Simulation summary

formula & symmetry & functional & remark & enthalpy of formation [eV/atom] \\
\hline
ScInGaAl$_3$P$_6$ & P3 & DFT (LDA) & - & -0.5 \\
HgZn$_4$SSe$_4$ & I-4m2 & MS1 & doubtful: it includes the strain energy of another functional's geometry & -0.6 \\
HfMnPdRh & F-43m & OFR2 & - & -0.6 \\
Ni$_5$GeAs & P4/mmm & optB86b-vdW & - & -0.3 \\
Mn$_2$GeS$_4$ & I-42m & PET-OMat-S (machine-learned potential) & doubtful: it relaxed to a cell whose proportions differ from the given one's by over 8% & -0.5 \\
B19 VPt & - & PET-OMAD-S (machine-learned potential) & - & -0.6 \\
CsBrCl$_2$ & R-3m & vdW-DF-cx & - & -1.5 \\
Ba4Zn3CdSn4 & Imm2 & r²SCAN+SOC & doubtful: it includes the strain energy of another functional's geometry & -0.6 \\
Sn$_3$PbSi$_2$ & Imm2 & optB88-vdW & - & 0.2 \\
Ba$_3$P$_6$N$_8$O$_6$ & P-3 & SevenNet-0 (machine-learned potential) & - & -1.6 \\
CaZnAgIn & F-43m & r²SCAN+SOC & - & -0.3 \\
Ti3VC2Si2 & Pm & DFT-HSE06 & - & -0.8 \\
SrGaSb & P3m1 & DFT-r2SCAN & - & -0.7 \\
NiAu$_7$ & Fm-3m & DFT-PBEsol & - & 0.1 \\
RuIrGe$_2$ & Pmc2$_1$ & vdW-DF2 & - & -0.1 \\
AgSbF6 & R-3 & SevenNet-l3i5 (machine-learned potential) & - & -2.1 \\